When a sheet of PdSeO3 is calculated with DFT-PBE, the ionization energy is 5.4 eV.
When a (001) film of HfO2 (about 10 Å thick, with Se for the outermost O) is calculated with DFT-PBE, the CBM depth below vacuum is 4.1 eV.
When Y3Al2InN6 [P31m] is calculated with DFT-PBEsol, the a is 6.137 Å and the length of lattice vector c is 5.439 Å.
When MoSiC2 [No. 160] is calculated with DFT-PBE (remark: doubtful: the average over energy may be far from the value at the Fermi level itself, and can even change the other way), the density of states within about 0.4 eV of the Fermi energy is 0.490 states/eV per atom.
When the La-Ce-Ni-Cu compound LaCeNi5Cu5 [No. 38] is calculated with DFT-PBE, the average bond length from Ce to its 18 closest atoms is 3.110 Å.
When the Pd-Zn-Al compound PdZnAl4 [No. 166] is calculated with DFT-r2SCAN, the density of states within about 0.4 eV of the Fermi energy is 0.279 states/eV per atom.
We ran DFT-PBEsol on a film with its surfaces parallel to the (001) planes of Au-Cu-Fe-Bi compound AuCuFe2Bi2 (film thickness ~8 Å) and found that its net magnetization is 0.9 μ_B/atom.
When phosphorus at the sulfur position (4-fold site) in Cs2S3 (dicesium trisulfide) [No. 9] (1-in-18 replacement) is calculated with HSE06@PBE, the computed widest DOS gap near the Fermi level EF is 1.527 eV, the computed energy separation between the highest filled and lowest empty states is 1.527 eV, the net spin magnetisation per cell is 1 μB and the highest spin moment of any atom is 0.197 μB.